bare tungsten(110), methoxo(methyl)bis(methylcyclopentadienyl)hafnium adsorbed on a full inhibitor layer of butanethiol (bound by BuSH → C4H9* + S* + ½ H2; 2.7 per nm²), 1.48 nm² of surface per supercell by r2SCAN+rVV10 -> closest Hf···H contact, Hf of the molecule to H of an inhibitor 3.21 Å, vertical position of the precursor's Hf atom relative to the topmost non-hydrogen atom of the unperturbed layer, positive above 2.1 Å, net charge of the adsorbed molecule by Bader charge analysis 0.00 e